DFT results

At the DFT-r2SCAN level, ZnO (space group P63mc) (wurtzite structure, in biaxial tension in (10-10), equal strains in the plane, free along its normal) shows a mean in-plane true stress (at 0.8% biaxial strain) of 1.54 GPa, a mean in-plane true stress (at 2% biaxial strain) of 3.81 GPa, a mean in-plane true stress (at 4% biaxial strain) of 7.79 GPa, a mean in-plane true stress (at 6% biaxial strain) of 11.6 GPa, a mean in-plane true stress (at 8% biaxial strain) of 15.2 GPa and a mean in-plane true stress (at 10% biaxial strain) of 18.4 GPa.